Relaxed structures from a DFT study of these cases:
- an O vacancy with added H and OH near the interface of SiO2 on Si(001) (model 2)
- an O vacancy near the interface of SiO2 on Si(001) (model 2)

They can include metastable forms and reference structures, such as a clean host or a free molecule. Learned potentials proposed many of the starting structures, and made any amorphous part.

A periodic cell (H8O84Si167, charge -2), relaxed in r2SCAN:
259
Lattice="12.1738 0 0 0 12.1738 0 0.0833 -0.0539 29.9199" pbc="T T T"
H 12.127 8.181 0.049
Si 9.078 6.951 0.185
Si 7.027 10.746 0.534
O 7.855 7.924 0.648
Si 4.114 5.239 0.657
Si 0.934 0.406 0.817
O 8.622 5.563 0.887
O 3.843 6.788 1.042
H 3.529 1.234 1.082
Si 10.069 3.008 1.096
Si 11.166 7.756 1.083
O 2.041 11.416 1.136
Si 4.913 1.761 1.209
Si 0.032 4.1 1.229
Si 10.906 11.643 1.253
Si 7.315 8.834 1.928
O 2.98 9.093 1.869
Si 6.141 0.051 2.207
Si 8.734 4.597 2.213
Si 1.133 2.329 2.299
Si 4.733 3.755 2.365
Si 3.533 7.643 2.403
Si 2.509 10.556 2.449
Si 9.915 1.147 2.477
Si 12.052 6.072 2.463
Si 10.988 9.654 2.458
Si 6.738 4.275 3.521
Si 5.581 7.994 3.492
Si 7.922 0.661 3.631
Si 9.024 9.187 3.611
Si 4.346 11.491 3.608
Si 2.955 3 3.679
Si 1.793 6.676 3.702
Si 10.263 5.463 3.811
Si 0.631 10.218 3.821
Si 11.64 1.81 3.871
Si 6.122 6.123 4.889
Si 3.671 1.156 4.973
Si 7.3 2.479 4.983
Si 2.383 4.834 5.046
Si 9.629 7.351 5.039
Si 4.931 9.706 5.008
Si 8.481 10.991 5.012
Si 10.96 3.656 5.149
Si 0.039 12.102 5.122
Si 1.213 8.427 5.165
Si 5.479 1.825 6.346
Si 4.282 5.475 6.302
Si 1.881 0.56 6.412
Si 9.102 3.034 6.421
Si 7.848 6.703 6.398
Si 11.492 7.884 6.43
Si 3.093 9.09 6.399
Si 6.694 10.353 6.4
Si 10.326 11.537 6.397
Si 0.606 4.268 6.478
Si 6.084 0.004 7.736
Si 4.867 3.653 7.711
Si 3.667 7.266 7.741
Si 9.731 1.192 7.756
Si 1.237 2.396 7.766
Si 8.491 4.873 7.761
Si 12.132 6.083 7.814
Si 7.268 8.525 7.767
Si 10.926 9.725 7.777
Si 2.464 10.917 7.767
Si 7.915 0.576 9.103
Si 11.574 1.777 9.119
Si 3.05 3.038 9.115
Si 6.674 4.247 9.114
Si 1.819 6.71 9.122
Si 5.45 7.912 9.127
Si 9.1 9.113 9.123
Si 0.605 10.328 9.116
Si 4.268 11.572 9.111
Si 10.312 5.453 9.154
Si 7.282 2.387 10.447
Si 3.652 1.204 10.49
Si 10.937 3.595 10.475
Si 2.421 4.87 10.464
Si 6.072 6.087 10.47
Si 9.717 7.307 10.488
Si 1.206 8.529 10.509
Si 4.835 9.753 10.476
Si 8.52 10.939 10.489
Si 12.185 12.134 10.512
Si 5.481 1.796 11.846
Si 9.102 2.946 11.811
Si 0.587 4.252 11.814
Si 4.247 5.484 11.827
Si 7.89 6.716 11.828
Si 6.661 10.378 11.807
Si 1.847 0.565 11.881
Si 11.531 7.922 11.865
Si 3.021 9.176 11.872
Si 10.358 11.499 11.879
Si 8.486 4.815 13.079
Si 9.707 1.132 13.225
Si 1.243 2.435 13.16
Si 4.883 3.646 13.165
Si 12.1 6.067 13.174
Si 3.642 7.326 13.166
Si 7.272 8.587 13.155
Si 6.019 12.137 13.239
Si 10.979 9.711 13.329
Si 2.441 10.948 13.35
Si 11.583 1.817 14.477
Si 3.084 3.03 14.519
Si 6.719 4.27 14.506
Si 10.238 5.388 14.485
Si 1.782 6.695 14.451
Si 5.459 8.005 14.51
Si 7.849 0.509 14.596
Si 9.045 9.17 14.599
Si 4.306 11.462 14.744
Si 0.629 10.315 14.778
Si 7.397 2.454 15.839
Si 11.012 3.627 15.847
Si 2.463 4.908 15.759
Si 6.277 6.212 15.772
Si 9.286 7.118 15.752
Si 3.68 1.248 15.948
Si 12.159 0.124 15.991
Si 1.137 8.311 16.045
Si 4.668 9.513 16.142
Si 8.443 10.94 16.142
O 7.792 6.663 16.396
H 10.755 9.463 16.866
Si 4.21 5.959 17.039
Si 11.119 8.004 16.961
Si 0.529 4.616 17.082
Si 10.102 0.219 17.214
Si 5.58 1.962 17.201
Si 9.365 2.562 17.172
Si 1.801 0.865 17.328
Si 6.654 9.884 17.47
Si 2.764 7.724 17.779
O 6.133 0.791 18.18
O 5.335 3.241 18.18
H 2.174 11.87 18.172
Si 1.417 2.969 18.416
H 1.144 6.186 18.401
O 11.1 7.707 18.592
O 9.123 3.286 18.66
Si 4.237 4.327 18.694
O 1.865 6.736 18.785
O 2.865 3.507 18.987
O 3.231 8.715 19.036
Si 6.054 11.559 18.963
O 10.013 10.068 19.161
Si 7.125 8.384 19.365
Si 10.539 11.58 19.362
O 6.195 7.032 19.488
Si 10.18 8.538 19.622
O 4.576 11.463 19.641
O 0.471 2.782 19.747
O 8.681 7.926 19.662
O 12.105 11.639 19.846
O 4.768 4.893 20.128
O 7.137 11.616 20.186
Si 8.918 3.137 20.255
H 6.702 9.191 20.537
O 9.699 0.002 20.627
O 7.92 1.909 20.569
Si 3.042 8.406 20.624
Si 5.327 6.306 20.665
O 2.353 -0.009 20.837
Si 8.164 0.371 20.997
O 10.331 2.853 20.986
O 8.25 4.437 20.974
O 10.983 8.613 21.018
Si 3.737 11.322 21
O 4.087 7.253 21.119
O 1.522 8.139 21.12
Si 11.924 2.687 21.166
Si 0.773 12.059 21.172
O 3.46 9.782 21.376
O 0.175 1.254 21.797
O 11.859 6.36 21.766
Si 0.068 7.93 21.763
O 6.296 5.928 21.93
O 0.186 3.811 22.242
O 4.62 11.901 22.23
Si 7.342 4.743 22.285
O 0.658 10.917 22.297
H 7.972 0.192 22.442
O 6.594 3.373 22.765
Si 12.074 5.245 22.894
O 12.218 8.597 23.263
O 8.25 5.194 23.567
Si 12.211 10.187 23.573
O 1.189 5.731 23.726
Si 4.601 0.066 23.794
O 10.714 10.775 23.797
O 4.93 1.635 23.914
O 10.838 5.274 23.933
Si 6.142 2.657 24.14
O 3.139 11.904 24.41
Si 9.457 4.785 24.569
O 5.707 11.429 24.642
O 9.585 3.173 24.731
O 8.211 10.673 24.787
O 7.361 1.843 24.852
O 5.573 6.407 24.948
O 6.33 8.911 24.95
O 0.957 10.487 24.888
O 3.259 5.147 25.05
Si 9.738 11.107 25.034
O 5.599 3.804 25.135
Si 1.674 5.363 25.197
O 9.698 0.544 25.271
Si 6.729 10.423 25.35
Si 8.866 1.923 25.451
Si 4.776 5.121 25.514
Si 2.388 10.966 25.48
O 0.985 3.948 25.628
Si 6.059 7.633 25.876
O 3.321 9.699 25.871
O 9.241 5.47 26.035
O 1.312 6.593 26.2
O 10.313 10.167 26.221
O 2.911 2.411 26.64
O 7.405 7.248 26.685
O 0.454 1.532 26.82
Si 1.375 2.888 26.794
O 2.163 11.736 26.885
O 8.797 2.254 27.032
O 4.898 7.945 26.959
O 6.675 10.55 26.986
O 4.767 5.203 27.133
H 3.634 2.713 27.2
Si 8.314 6.034 27.238
Si 3.742 9.014 27.285
O 12.031 8.485 27.486
Si 1.112 7.419 27.582
Si 11.137 9.857 27.564
Si 0.915 0.209 27.672
O 7.342 4.832 27.755
O 2.441 8.294 27.923
O 12.019 11.188 27.855
O 5.465 2.942 28.076
O 1.105 3.681 28.162
Si 5.809 4.533 28.155
O 5.519 0.315 28.258
O 4.405 10.089 28.314
Si 5.833 10.885 28.357
O 9.287 0.149 28.485
Si 8.895 1.722 28.537
O 9.178 6.61 28.491
O 0.94 6.275 28.735
O 10.009 9.777 28.753
Si 5.88 1.693 29.039
O 1.279 0.732 29.164
O 7.475 1.829 29.299
Si 1.319 4.78 29.306
O 9.903 2.64 29.402
O 5.518 5.134 29.62
Si 9.396 11.088 29.574
O 2.904 4.701 29.716

A periodic cell (H8O84Si167, charge +2), relaxed in r2SCAN:
259
Lattice="12.1738 0 0 0 12.1738 0 0.0833 -0.0539 29.9199" pbc="T T T"
H 12.12 8.193 0.063
Si 9.049 6.951 0.19
Si 6.996 10.76 0.522
Si 4.087 5.258 0.666
O 7.843 7.941 0.667
Si 0.916 0.418 0.804
O 8.585 5.582 0.924
H 3.503 1.24 1.129
Si 10.039 3.012 1.071
O 3.849 6.809 1.075
Si 11.143 7.759 1.077
Si 4.891 1.766 1.208
Si 0.003 4.097 1.2
O 2.014 11.427 1.155
Si 10.884 11.653 1.248
Si 7.293 8.86 1.918
O 2.951 9.104 1.915
Si 6.124 0.058 2.203
Si 8.713 4.595 2.22
Si 1.111 2.341 2.289
Si 4.717 3.763 2.364
Si 12.032 6.069 2.447
Si 3.518 7.657 2.421
Si 9.892 1.153 2.474
Si 10.96 9.657 2.45
Si 2.482 10.574 2.462
Si 6.716 4.279 3.527
Si 5.574 8.011 3.519
Si 7.903 0.67 3.633
Si 9 9.199 3.627
Si 4.335 11.51 3.618
Si 2.936 3.01 3.67
Si 1.758 6.672 3.712
Si 10.253 5.463 3.815
Si 0.589 10.234 3.836
Si 11.621 1.825 3.864
Si 6.112 6.133 4.891
Si 3.653 1.172 4.977
Si 7.284 2.487 4.987
Si 2.376 4.836 5.047
Si 9.615 7.354 5.031
Si 4.91 9.721 5.014
Si 8.461 11.004 5.02
Si 12.185 12.116 5.133
Si 10.954 3.664 5.155
Si 1.195 8.433 5.161
Si 5.463 1.846 6.348
Si 4.264 5.495 6.304
Si 1.868 0.581 6.416
Si 9.085 3.05 6.42
Si 7.827 6.719 6.409
Si 11.461 7.903 6.438
Si 3.067 9.11 6.408
Si 6.675 10.38 6.413
Si 10.303 11.559 6.418
Si 0.591 4.283 6.485
Si 6.064 0.029 7.745
Si 4.862 3.678 7.708
Si 3.653 7.28 7.741
Si 9.706 1.215 7.771
Si 1.227 2.411 7.773
Si 8.484 4.889 7.758
Si 12.127 6.104 7.811
Si 7.253 8.545 7.766
Si 10.907 9.74 7.788
Si 2.451 10.929 7.78
Si 7.888 0.608 9.121
Si 11.555 1.804 9.122
Si 3.042 3.072 9.104
Si 6.658 4.273 9.117
Si 1.798 6.745 9.121
Si 5.428 7.938 9.128
Si 9.072 9.147 9.139
Si 0.594 10.358 9.125
Si 4.266 11.597 9.128
Si 10.286 5.488 9.151
Si 2.413 4.901 10.449
Si 12.163 -0.018 10.519
Si 3.638 1.24 10.478
Si 7.251 2.419 10.464
Si 10.925 3.63 10.461
Si 6.08 6.121 10.462
Si 9.703 7.336 10.492
Si 1.194 8.553 10.514
Si 4.856 9.768 10.496
Si 8.502 10.971 10.506
Si 9.081 2.988 11.803
Si 0.563 4.305 11.795
Si 4.238 5.519 11.798
Si 7.873 6.752 11.849
Si 1.833 0.637 11.862
Si 5.441 1.829 11.873
Si 11.508 7.974 11.862
Si 3.016 9.231 11.855
Si 6.685 10.378 11.862
Si 10.344 11.524 11.893
Si 1.212 2.501 13.146
Si 8.462 4.843 13.077
Si 3.67 7.367 13.12
Si 6.009 -0.021 13.248
Si 9.695 1.174 13.204
Si 4.836 3.699 13.174
Si 12.067 6.108 13.151
Si 7.371 8.601 13.25
Si 2.432 11.017 13.305
Si 10.964 9.736 13.356
Si 1.762 6.819 14.35
Si 11.558 1.873 14.469
Si 3.004 3.135 14.542
Si 6.68 4.278 14.508
Si 10.202 5.427 14.478
Si 5.489 8 14.489
Si 7.856 0.518 14.572
Si 0.626 10.451 14.714
Si 4.25 11.563 14.743
Si 9.161 9.118 14.786
Si 2.407 5.093 15.735
Si 7.358 2.436 15.804
Si 10.899 3.634 15.847
Si 6.261 6.206 15.785
Si 1.308 8.517 15.902
Si 12.152 0.204 15.982
Si 3.627 1.346 15.952
Si 9.331 7.016 15.985
Si 4.881 9.628 16.097
Si 8.492 10.985 16.137
O 7.749 6.627 16.444
H 0.053 8.068 16.564
Si 0.419 4.73 17.038
Si 4.155 6.114 17.003
Si 10.109 0.254 17.193
Si 5.534 2.031 17.193
Si 9.25 2.505 17.213
Si 1.742 1.059 17.33
Si 3.254 8.326 17.301
Si 6.75 10.021 17.526
Si 10.889 6.316 17.744
O 5.292 3.417 18.002
H 2.123 -0.004 18.291
O 5.994 0.934 18.29
Si 1.388 3.163 18.492
Si 4.259 4.484 18.65
O 8.782 2.91 18.735
O 10.002 5.287 18.663
O 11.379 7.547 18.695
O 10.452 10.019 18.795
O 2.859 3.723 18.936
O 3.003 8.613 18.896
Si 5.987 11.656 18.999
H 9.217 5.644 19.096
Si 7.307 8.468 19.349
Si 10.63 11.562 19.283
O 6.353 7.135 19.441
O 8.891 8.015 19.428
Si 10.425 8.575 19.497
O 4.501 11.406 19.597
O 0.547 2.971 19.846
O 12.147 11.816 19.82
O 4.89 4.996 20.042
O 7.032 11.647 20.225
Si 8.839 2.981 20.355
Si 2.982 8.383 20.509
O 9.636 11.88 20.522
Si 5.442 6.409 20.602
H 7.022 9.23 20.581
O 2.368 0.094 20.854
O 10.349 2.803 20.859
O 4.162 7.347 20.94
O 8.001 1.754 20.975
O 8.193 4.348 20.96
O 1.509 7.906 20.97
O 11.079 8.759 20.951
Si 3.68 11.32 20.989
Si 8.189 0.157 21.11
Si 0.786 -0.014 21.192
Si 11.908 2.768 21.217
O 3.256 9.787 21.235
Si 0.078 7.946 21.734
O 0.197 1.347 21.824
O 11.711 6.428 21.802
O 6.378 6.026 21.87
O 4.617 11.758 22.221
O 12.213 3.891 22.309
Si 7.316 4.759 22.285
O 0.636 10.988 22.266
H 8.075 11.909 22.502
O 6.456 3.469 22.75
Si 11.982 5.338 22.954
O 0.151 8.653 23.195
O 8.247 5.178 23.545
Si 12.217 10.234 23.552
O 1.145 5.803 23.711
Si 4.605 0.023 23.775
O 4.931 1.595 23.8
O 10.696 10.751 23.77
O 10.793 5.375 24.03
Si 6.082 2.665 24.106
O 3.14 11.897 24.392
Si 9.42 4.797 24.604
O 5.715 11.419 24.638
O 9.59 3.187 24.731
O 7.351 1.884 24.762
O 8.205 10.629 24.79
O 6.299 8.888 24.949
O 0.939 10.541 24.871
O 3.226 5.197 25.01
O 5.59 6.355 24.958
Si 9.723 11.103 25.015
O 9.659 0.545 25.212
O 5.5 3.744 25.15
Si 1.643 5.403 25.18
Si 8.839 1.929 25.411
Si 6.72 10.394 25.35
Si 4.729 5.101 25.513
Si 2.374 10.992 25.481
O 0.947 3.986 25.6
Si 6.023 7.61 25.879
O 3.279 9.709 25.879
O 9.158 5.46 26.06
O 1.283 6.619 26.196
O 10.318 10.2 26.217
O 2.891 2.45 26.53
Si 1.359 2.913 26.748
O 7.352 7.261 26.732
O 0.428 1.562 26.819
O 4.833 7.918 26.929
O 2.148 11.775 26.876
O 8.736 2.231 26.999
O 6.657 10.539 26.986
H 3.607 2.653 27.141
O 4.7 5.186 27.133
Si 8.249 6.032 27.264
Si 3.703 9.002 27.28
O 12.004 8.501 27.494
Si 1.08 7.433 27.58
Si 11.128 9.88 27.561
Si 0.895 0.238 27.662
O 7.284 4.824 27.774
O 2.407 8.299 27.942
O 12.009 11.208 27.87
O 5.403 2.933 28.086
O 1.146 3.693 28.137
Si 5.747 4.526 28.154
O 5.473 0.304 28.258
O 4.388 10.063 28.316
Si 5.797 10.877 28.338
O 9.267 0.157 28.483
Si 8.85 1.725 28.51
O 9.136 6.595 28.511
O 0.893 6.284 28.732
O 9.994 9.789 28.753
Si 5.842 1.684 29.026
O 1.266 0.752 29.165
O 7.436 1.816 29.287
Si 1.294 4.794 29.28
O 9.852 2.648 29.388
O 5.474 5.135 29.622
Si 9.374 11.095 29.558
O 2.854 4.736 29.771

A periodic cell (H8O84Si167, charge +1, net moment 1 μB), relaxed in r2SCAN:
259
Lattice="12.1738 0 0 0 12.1738 0 0.0833 -0.0539 29.9199" pbc="T T T"
H 12.138 8.194 0.05
Si 9.074 6.956 0.184
Si 7.027 10.76 0.52
O 7.864 7.947 0.647
Si 4.108 5.255 0.658
Si 0.941 0.419 0.798
O 8.606 5.588 0.916
H 3.529 1.239 1.114
Si 10.061 3.016 1.065
O 3.863 6.806 1.056
Si 11.169 7.763 1.071
O 2.044 11.429 1.138
Si 4.916 1.767 1.204
Si 0.026 4.1 1.199
Si 10.911 11.655 1.239
Si 7.32 8.856 1.915
O 2.98 9.106 1.89
Si 6.15 0.06 2.198
Si 8.737 4.598 2.212
Si 1.135 2.342 2.282
Si 4.74 3.764 2.358
Si 12.056 6.073 2.443
Si 3.54 7.657 2.407
Si 10.99 9.663 2.445
Si 2.51 10.574 2.448
Si 9.92 1.158 2.463
Si 6.741 4.281 3.519
Si 5.595 8.01 3.498
Si 7.931 0.672 3.623
Si 9.03 9.2 3.611
Si 4.357 11.508 3.606
Si 2.959 3.011 3.665
Si 1.788 6.678 3.698
Si 10.276 5.465 3.805
Si 0.624 10.234 3.822
Si 11.646 1.823 3.857
Si 6.135 6.136 4.88
Si 3.677 1.172 4.966
Si 7.309 2.488 4.977
Si 2.396 4.841 5.038
Si 9.641 7.357 5.025
Si 4.938 9.722 5.002
Si 8.49 11.005 5.006
Si 10.975 3.664 5.144
Si 0.042 12.116 5.121
Si 1.221 8.438 5.154
Si 5.488 1.843 6.337
Si 4.291 5.493 6.292
Si 1.895 0.575 6.409
Si 9.111 3.046 6.412
Si 7.856 6.717 6.394
Si 11.493 7.901 6.425
Si 3.099 9.107 6.395
Si 6.703 10.376 6.397
Si 10.331 11.556 6.402
Si 0.616 4.28 6.474
Si 6.092 0.026 7.73
Si 4.884 3.676 7.698
Si 8.506 4.887 7.748
Si 3.679 7.28 7.73
Si 9.732 1.211 7.759
Si 1.249 2.408 7.762
Si 12.147 6.102 7.802
Si 7.281 8.544 7.754
Si 10.935 9.741 7.774
Si 2.481 10.928 7.769
Si 7.915 0.601 9.11
Si 11.581 1.795 9.114
Si 3.067 3.064 9.095
Si 6.686 4.265 9.107
Si 10.316 5.48 9.141
Si 1.827 6.736 9.108
Si 5.462 7.931 9.114
Si 9.104 9.14 9.122
Si 0.62 10.351 9.112
Si 4.296 11.589 9.116
Si 2.437 4.896 10.44
Si 3.664 1.233 10.468
Si 7.275 2.411 10.456
Si 10.946 3.622 10.453
Si 6.105 6.115 10.453
Si 9.728 7.332 10.479
Si 1.222 8.549 10.499
Si 4.886 9.764 10.481
Si 8.53 10.964 10.492
Si 12.19 12.149 10.51
Si 9.109 2.975 11.794
Si 0.592 4.292 11.785
Si 4.27 5.506 11.787
Si 7.906 6.741 11.836
Si 11.537 7.96 11.85
Si 3.048 9.218 11.84
Si 6.714 10.367 11.85
Si 1.86 0.624 11.853
Si 5.466 1.817 11.863
Si 10.368 11.513 11.884
Si 1.236 2.489 13.138
Si 8.486 4.832 13.068
Si 12.093 6.096 13.141
Si 3.696 7.359 13.104
Si 9.717 1.163 13.198
Si 4.861 3.688 13.168
Si 7.396 8.593 13.236
Si 6.034 12.141 13.238
Si 10.99 9.725 13.343
Si 2.46 11.003 13.293
Si 1.796 6.801 14.336
Si 11.585 1.857 14.458
Si 3.033 3.119 14.531
Si 6.713 4.263 14.496
Si 10.232 5.411 14.468
Si 5.519 7.981 14.477
Si 7.878 0.506 14.564
Si 0.653 10.434 14.703
Si 4.274 11.548 14.733
Si 9.186 9.103 14.772
Si 2.429 5.077 15.725
Si 7.38 2.424 15.802
Si 10.923 3.617 15.841
Si 6.287 6.191 15.773
Si 3.653 1.334 15.946
Si 1.336 8.499 15.887
Si 12.178 0.189 15.971
Si 9.356 7.004 15.969
Si 4.907 9.61 16.084
Si 8.517 10.972 16.123
O 7.776 6.614 16.438
H 0.084 8.044 16.553
Si 0.445 4.718 17.027
Si 4.183 6.094 16.992
Si 10.132 0.241 17.177
Si 5.558 2.018 17.183
Si 9.28 2.491 17.201
Si 1.765 1.048 17.317
Si 3.28 8.307 17.287
Si 6.774 10.008 17.512
Si 10.914 6.304 17.726
O 5.309 3.395 18.009
H 2.139 -0.012 18.286
O 6.02 0.92 18.284
Si 1.408 3.153 18.478
Si 4.277 4.471 18.642
O 10.02 5.278 18.646
O 8.82 2.891 18.731
O 11.402 7.529 18.692
O 10.486 10.005 18.785
O 2.874 3.716 18.941
O 3.028 8.601 18.885
H 9.216 5.634 19.046
Si 6.012 11.642 18.986
Si 7.329 8.459 19.334
Si 10.656 11.553 19.265
O 6.38 7.121 19.432
O 8.914 8.01 19.424
Si 10.451 8.562 19.486
O 4.526 11.392 19.589
O 0.561 2.953 19.832
O 12.169 11.808 19.814
O 4.909 4.985 20.037
O 7.052 11.637 20.22
Si 8.867 2.97 20.347
Si 3.007 8.373 20.496
O 9.659 11.867 20.507
Si 5.465 6.397 20.589
H 7.037 9.216 20.568
O 2.393 0.086 20.849
O 10.371 2.804 20.875
O 8.211 4.336 20.947
O 4.188 7.34 20.932
O 11.104 8.75 20.943
O 8.029 1.742 20.971
O 1.535 7.895 20.964
Si 3.703 11.309 20.978
Si 8.215 0.145 21.096
Si 0.81 -0.021 21.183
Si 11.934 2.76 21.209
O 3.277 9.778 21.226
Si 0.103 7.939 21.724
O 0.223 1.34 21.82
O 11.736 6.42 21.797
O 6.399 6.016 21.861
O 4.64 11.745 22.213
O 0.081 3.885 22.298
Si 7.34 4.75 22.273
O 0.661 10.982 22.259
H 8.107 11.895 22.489
O 6.483 3.46 22.743
Si 12.01 5.329 22.946
O 0.175 8.646 23.186
O 8.274 5.172 23.531
Si 0.068 10.227 23.543
O 1.169 5.802 23.706
Si 4.63 0.015 23.764
O 4.956 1.586 23.789
O 10.722 10.746 23.763
O 10.82 5.36 24.02
Si 6.106 2.658 24.098
O 3.165 11.892 24.384
Si 9.442 4.79 24.593
O 5.74 11.412 24.629
O 9.609 3.18 24.72
O 7.371 1.876 24.76
O 8.229 10.623 24.782
O 6.325 8.883 24.942
O 0.965 10.534 24.862
O 3.252 5.203 25.001
O 5.62 6.349 24.951
Si 9.748 11.097 25.008
O 5.519 3.738 25.137
O 9.682 0.54 25.203
Si 1.669 5.403 25.175
Si 6.745 10.389 25.346
Si 8.861 1.923 25.406
Si 4.755 5.097 25.506
Si 2.399 10.988 25.474
O 0.978 3.982 25.589
Si 6.05 7.605 25.874
O 3.305 9.706 25.871
O 9.179 5.457 26.048
O 1.306 6.617 26.192
O 10.344 10.194 26.208
O 2.92 2.463 26.533
Si 1.384 2.914 26.746
O 7.379 7.258 26.726
O 0.457 1.56 26.807
O 4.856 7.914 26.919
O 2.175 11.775 26.867
O 8.763 2.23 26.991
O 6.683 10.536 26.979
O 4.727 5.182 27.124
H 3.63 2.646 27.158
Si 8.275 6.028 27.259
Si 3.731 9.001 27.274
O 12.03 8.501 27.484
Si 1.105 7.432 27.577
Si 11.151 9.879 27.556
Si 0.921 0.238 27.656
O 7.307 4.819 27.763
O 2.433 8.3 27.932
O 12.035 11.208 27.854
O 5.427 2.929 28.077
O 1.153 3.697 28.128
Si 5.771 4.521 28.149
O 5.502 0.301 28.249
O 4.417 10.062 28.306
Si 5.829 10.874 28.34
O 9.293 0.158 28.472
Si 8.876 1.726 28.505
O 9.163 6.591 28.502
O 0.922 6.283 28.727
O 10.018 9.792 28.743
Si 5.866 1.681 29.023
O 1.291 0.753 29.154
O 7.46 1.819 29.276
Si 1.317 4.791 29.279
O 9.877 2.653 29.377
O 5.497 5.134 29.613
Si 9.4 11.099 29.556
O 2.883 4.725 29.749
